BeGeAsP (Cc) / G0W0 with spin-orbit coupling / calculated bandgap 1.54 eV
CaCdSn2As4 (I-4) / HSE06 / calculated bandgap 0.83 eV